Computed values

Crystal	Method	Interatomic distance from germanium to the fluorine atom of the leaving ligand in the reactant [Å]	Total Wiberg-Mayer bond order to the leaving ligand	Relaxed force constant of the dissociating bond [N/m]	net Bader charge on the leaving group in the reactant [e]	De to unrelaxed fragments [kJ mol⁻¹]
gas-phase reaction GeHF3 → GeHF2 + F	PBE0-D3(BJ)	1.702	0.70	498	-0.70	534